Formula, Space group, Theory, Reflectance (450 nm) [%], Reflectance (550 nm) [%], Reflectance (633 nm) [%], Reflectance (650 nm) [%]
Sc3Mg2Pd3, Immm, r2SCAN, 32, 53, 65, 67
MgNb2Rh2, P4/mbm, r2SCAN, 54, 54, 55, 55
Rh2SiSb, Pmn21, r2SCAN, 49, 49, 50, 50
Mg2Ag3Sn, P2/m, r2SCAN, 74, 74, 73, 73
Ba3Ga4Al2, C2/m, r2SCAN, 51, 46, 47, 47
zirconium diphosphide (ZrP2), I4/mcm, r2SCAN, 47, 44, 41, 41
La2Pt4Ge3Si, P-4m2, r2SCAN, 42, 42, 51, 52
LiMgPdSn-type MnCoNiGa, -, r2SCAN, 36, 52, 52, 50
Y2Pd5Cu5, Pmmm, r2SCAN, 61, 63, 64, 64
Zr6BAs2, P-62m, r2SCAN, 41, 59, 58, 58
RhZn6, Cmmm, r2SCAN, 52, 49, 51, 52
CaInBi, Pnma, r2SCAN+rVV10, 54, 53, 54, 54
ScZr2Ge2, P4/mbm, r2SCAN, 46, 49, 47, 47
YScB4, Immm, r2SCAN, 36, 37, 33, 33
BaAu2Zn2, I4/mmm, r2SCAN, 65, 69, 65, 64
LaPdGa4, Cmcm, r2SCAN, 62, 65, 67, 68
pentlandite-type Co8PdS8, -, r2SCAN, 64, 61, 55, 55
La2Pd4ZnSn3, P-4m2, r2SCAN, 33, 52, 53, 54
Ca3Ga4Al4, Immm, r2SCAN, 65, 63, 64, 63
Ca7Ge3N2, Cmmm, r2SCAN, 38, 37, 38, 40
LaYPd4Ge2, P-6m2, r2SCAN, 34, 31, 39, 42
AcPd2Al3, P6/mmm, r2SCAN, 49, 55, 59, 57
LaRh5Sb2, Immm, r2SCAN, 52, 60, 61, 60
MgPdPtIn, F-43m, r2SCAN, 34, 56, 72, 74
Rb2Po5, C2/m, r2SCAN+rVV10, 46, 44, 43, 44
LaRh4Cu, P-6m2, r2SCAN, 60, 64, 66, 67
anyuiite (AuPb2), -, r2SCAN, 69, 69, 66, 66
SrIrCu, Imma, r2SCAN, 54, 56, 59, 59
Sc3Ni3In, Cmcm, r2SCAN, 51, 52, 53, 53
RhRuTe4, P21/c, r2SCAN, 48, 50, 47, 47
Hf2Pt3Cu, P4mm, r2SCAN, 43, 40, 33, 32
Mg3InGa3, C2/m, r2SCAN, 75, 73, 70, 70